First-principles data

oxygen vacancy with incorporated fluorine near the interface of amorphous SiO₂ on amorphous InGaZnO₄, model 2, 1.7 Å into the amorphous SiO2 from interface 1
functional: DFT-r2SCAN
remark: one site in one model; one charge is only metastable; a nearby site is lower; a lower state of another sort isn't counted; includes a wider rearrangement of the stack; the same calculation in HSE06 missed its lab check
thermodynamic transition level ε(+1/-1) relative to the valence band maximum of amorphous InGaZnO₄: 1.85 eV